First-principles data

We ran HISS on Ti2Cu3 (space group I4/mmm) (remark: doubtful: the k-mesh, or the interpolation on it, may be too coarse) and found that its magnetization M is 0.39 μB/atom.
We ran LDA on SrSnZnSb2 (space group Cmc21, No. 36) (remark: doubtful: it includes the strain energy of another functional's geometry) and found that its E_form is -0.40 eV/atom.